DFT results

Compound	Space group	System	Functional	Result
WGeSi	I4mm	-	r²SCAN	density of states within about 0.4 eV of the Fermi energy 0.163 states/eV per atom
Mo3TaS5Se3	Pm	-	GFN1-xTB (tight binding)	density of states within about 0.4 eV of the Fermi energy 0.286 states/eV per atom; Voigt–Reuss–Hill shear modulus 25.82 GPa; VRH Young's modulus 66.73 GPa
Nb3TaN4	P-6m2	neutral tantalum-on-niobium antisite defect (site 2 of 2), 32-atom cell	PBEsol	density of states within about 0.4 eV of the Fermi energy 0.197 states/eV per atom
Ga2AlRh3Th3	Amm2	-	LDA	density of states within about 0.4 eV of the Fermi energy 0.655 states/eV per atom